Simulation summary

## CrTe2 (Cmce, #64)
r²SCAN+rVV10 results
D(EF) with spin-orbit interaction: 0.45 per eV per atom

## Tl3SbO7 (Cmcm)
DFT-r2SCAN results
reflectance at a wavelength of 450 nm: 19 %
reflectance at a wavelength of 550 nm: 20 %
reflectance at a wavelength of 633 nm: 20 %
reflectance at a wavelength of 650 nm: 20 %

## La4ZnIn3 (P4/mmm, #123)
DFT-r2SCAN results
K0: 50 GPa

## AgGaAl14 (Amm2, #38)
DFT-r2SCAN results
hyperbolic spectral bandwidth Δ(ħω): 0.00 eV
average interband contribution to Im(ε) in the 800–2500 nm range: 123

## BaMg2Sn2 (I4/mmm, #139)
DFT-r2SCAN results
D(EF) with spin-orbit interaction: 0.21 per eV per atom

## YbMnGe (Pnma, #62)
DFT-r2SCAN results
magnitude of the Ge quadrupole coupling constant: 19.2 MHz
highest ν_NQR(Ge): 3.18 MHz

## MgZr3Rh4 (R-3m, #166)
DFT-r2SCAN results
minimum zirconium–rhodium bond distance d_min: 2.72 Å
minimum magnesium–rhodium bond distance d_min: 2.85 Å

## YSbSe (I4/mmm)
r²SCAN+rVV10 results
distance between nearest antimony atoms: 2.91 Å
minimum yttrium–selenium bond distance d_min: 2.91 Å

## Fe5Ni6Zn (Immm, #71)
DFT-r2SCAN results
single-crystal elastic constant C11: 236 GPa
single-crystal elastic constant C12: 165 GPa
single-crystal elastic constant C13: 150 GPa
single-crystal elastic constant C22: 272 GPa
single-crystal elastic constant C23: 161 GPa
single-crystal elastic constant C33: 237 GPa

## Y6AgIn (I4/mmm, #139)
DFT-r2SCAN results
bulk resistivity times mean free path along the axis where the product is largest: 283 ×10⁻¹⁶ Ω m²

## Ca4PdIn (C2/c, #15)
DFT-r2SCAN results
real dielectric function ε1(633 nm): -9.6
dielectric loss factor ε″ at 633 nm wavelength: 10

## BaAuSb (P-6m2, #187)
r²SCAN+rVV10 results
D(EF) with spin-orbit interaction: 0.12 per eV per atom

## AgInTeS (Cc)
r²SCAN+rVV10 results
Vzz(Te): -28.3 ×10²¹ V/m²
(Vxx − Vyy)/Vzz at the Te site: 0.55
Vzz(S): -6.19 ×10²¹ V/m²
(Vxx − Vyy)/Vzz at the S site: 1
magnitude of the S quadrupole coupling constant: 10.4 MHz
highest ν_NQR(S): 5.99 MHz

## Ni2PtSi4 (R-3m, #166)
DFT-r2SCAN results
absorption cross section per unit volume of a small sphere in water from 400 to 700 nm: 15 μm²/μm³
absorption cross section per unit volume of a small sphere in water from 700 to 1350 nm: 6.4 μm²/μm³

## PbFe2F8 (I-42m, #121)
r²SCAN+U results
minimum iron–fluorine bond distance d_min: 1.87 Å
minimum lead–fluorine bond distance d_min: 2.37 Å

## Cd2GeBr6 (P-31m, #162)
r²SCAN+rVV10 results
electron effective mass in the ab plane: 0.42 m_e
electron effective mass along the c axis: 0.43 m_e

## NaAlSeS (Cc, #9)
DFT-r2SCAN results
minimum aluminum–sulfur bond distance d_min: 2.25 Å
minimum aluminum–selenium bond distance d_min: 2.39 Å
minimum sodium–sulfur bond distance d_min: 2.78 Å

## Ti2Au2In (P4/mbm)
DFT-r2SCAN results
reflectance at a wavelength of 450 nm: 53 %
reflectance at a wavelength of 550 nm: 57 %
reflectance at a wavelength of 633 nm: 56 %
reflectance at a wavelength of 650 nm: 56 %

## Fe3Ni (Pm-3n, #223)
DFT-r2SCAN results
calculated band-gap energy: 0.00 eV

## Sc6WO12 (R-3, #148)
DFT-r2SCAN results
E(VB) − E(VB−1): 0.13 eV

## Sc4MgRhCu2 (R-3m)
DFT-r2SCAN results
ΔEf: -0.38 eV/atom

## MgIr2Sn (P4/mmm, #123)
DFT-r2SCAN results
calculated band-gap energy: 0.00 eV

## HfIr2Si2 (I4/mmm, #139)
DFT-r2SCAN results
absorption cross section per unit volume of a small sphere in water from 400 to 700 nm: 17 μm²/μm³
absorption cross section per unit volume of a small sphere in water from 700 to 1350 nm: 5.4 μm²/μm³

## BaPt2Sb2 (C2/m, #12)
r²SCAN+rVV10 results
absorption cross section per unit volume of a small sphere in water from 400 to 700 nm: 19 μm²/μm³
absorption cross section per unit volume of a small sphere in water from 700 to 1350 nm: 7.3 μm²/μm³